First-principles data

Q: What does DFT-LDA give for Y3InN4 in Pm-3m?
A: The volume is 13.7 Å³ per atom.

Task: estimate the r²SCAN result for cubic BiLi$_3$ in Fm$\bar{3}$m (remark: without LO-TO splitting).
Answer: highest zone-center phonon 313 cm⁻¹

Task: estimate the r²SCAN result for rhombohedral WLa$_2$MgO$_6$ in R$\bar{3}$ (+2.4% biaxial strain in the (11-20) plane).
Answer: volume 12.8 Å³ per atom

Task: estimate the DFT-LDA result for TiMoRu2 in P4/mmm.
Answer: theoretical band gap 0.00 eV

Q: What does GGA-PBE give for rhombohedral Mo$_3$Ag in R$\bar{3}$m?
A: The density is 10.10 g/cm³, the mean distance to the nearest neighbour is 2.758 Å, the lattice constant a is 4.509 Å, the lattice constant c is 11.08 Å and the mean distance from the Ag site to its 8 nearest neighbours is 2.764 Å.

Q: What does PET-OMat-S (machine-learned potential) give for Cs2PbMgBr6 in P4/mmm?
A: The elastic constant C44 is 5.47 GPa, the Poisson's ratio (Hill average) is 0.305, the longitudinal speed of sound in a polycrystal is 2.735 km/s, the transverse speed of sound in a polycrystal is 1.447 km/s and the elastic Debye temperature is 142.9 K.

Q: What does GGA-PBE give for YGaAl2O6 in R32?
A: The formation energy is -2.75 eV per atom.

Task: estimate the MACE-MPA-0 (machine-learned potential) result for GaAlP2 in R3m (+3% biaxial strain in the (11-20) plane).
Answer: energy relative to the unstrained cell 19.41 meV/atom and mean in-plane stress, positive in tension 4.878 GPa

Task: estimate the GGA-PBEsol result for L12 Pt$_3$Sc.
Answer: lowest optical phonon at the zone centre (negative if imaginary) 126.8 cm⁻¹

Task: estimate the revPBE result for a freestanding sheet of NbS$_2$ (remark: without LO-TO splitting).
Answer: highest zone-center phonon 373 cm⁻¹

Task: estimate the DFT-LDA result for GaBNAs in Pmm2.
Answer: formation energy -0.31 eV per atom

Task: estimate the MS2 result for cubic CoO in Fm$\bar{3}$m (remark: not the ground state).
Answer: magnetic moment 1.29 μB per atom

Q: What does GGA-PBEsol give for Ti2CN in Pmmn (+1.6% uniaxial strain along [100])?
A: The longest distance from N to its first shell of neighbours is 2.153 Å and the mean transverse strain is -0.324 %.

Q: What does PET-MAD-S 1.6 (machine-learned potential) give for SnGeTe2 in C2/m (+0.75% biaxial strain in the (100) plane)?
A: The energy relative to the unstrained cell is 0.558 meV/atom and the mean in-plane stress, positive in tension is 0.391 GPa.

Task: estimate the GGA-PBE result for Pb3SnTi2O9 in P4mm.
Answer: density 7.495 g/cm³, mean distance to the nearest neighbour 2.038 Å, lattice constant a 3.866 Å, lattice constant c 14.53 Å and mean distance from the Sn site to its 5 nearest neighbours 2.052 Å

Q: What does GGA-PBEsol give for cubic NiPtMnGe in F$\bar{4}$3m?
A: The formation energy is -0.23 eV per atom.